First-principles data

C3 Cd2 N6 Sr1 (space group C2/m, monoclinic)
functional: DFT-LDA
average volume per atom: 13.5 Å^3/atom

Ag2 Ba1 O4 Sn1 (space group I222, orthorhombic)
functional: r2SCAN meta-GGA
crystal density: 6.691 g/cm³
⟨dNN⟩: 2.152 Å
cell parameter a: 6.003 Å
unit-cell edge length b: 6.135 Å
lattice constant c: 7.221 Å
mean bond length between the O site and its 2 nearest neighbours: 2.094 Å

ordered Ta0.5Nb1.5Se (space group P4mm, tetragonal), under biaxial strain of -1.5% in the (001) plane
functional: HSE06+D3(BJ)
DOS within ~0.2 eV of EF: 0.337 states/eV per atom
elastic strain energy: 10.90 meV/atom
mean biaxial stress (tension positive): -7.017 GPa

V4NiPd (space group Cmmm), -1.5% biaxial strain in the (001) plane
functional: SevenNet-l3i5 (machine-learned potential)
average volume per atom: 13.2 Å^3/atom

Al2 Ni1 Ru2 Ti1 (space group Cmmm, orthorhombic)
functional: r2SCAN meta-GGA
lowest optical-branch frequency at the BZ center (negative for an imaginary mode): 165.7 cm^-1

Mo1 Pt2 (space group I4/mmm, tetragonal)
functional: GAM
computed band-gap energy: 0.00 eV

Pt3 Rh1 Zn4 (space group P4/mmm, tetragonal), shear strain of +3% between the [100] and [001] directions
functional: DFT (PBEsol)
remark: without LO-TO splitting
highest phonon wavenumber at q = 0 (without LO–TO splitting): 241 cm^-1

Ca2ZnNAs (space group P21/m)
functional: DD-RSH-CAM
computed Eg (direct): 1.827 eV

Be1 Pb1 Sn2 Te4 (space group P2/m, monoclinic)
functional: DFT (PBEsol)
DOS within ~0.2 eV of EF: 0.123 states/eV per atom
Hill-averaged shear modulus GH: 24.01 GPa
VRH-averaged elastic modulus E: 61.86 GPa
Poisson's ratio (Voigt–Reuss–Hill average): 0.288
vL (polycrystal): 3.396 km s⁻¹
polycrystalline shear wave velocity: 1.853 km s⁻¹

B2 O6 Pt1 Sr1 (space group R-3, rhombohedral)
functional: GLLB-SC
computed Eg (direct): 3.862 eV

Ge5STe4 (space group R3m)
functional: HLE17
computed band-gap energy: 0.57 eV

C1 Si4 Sn1 (space group Imm2, orthorhombic)
functional: r2SCAN meta-GGA
average volume per atom: 18.5 Å^3/atom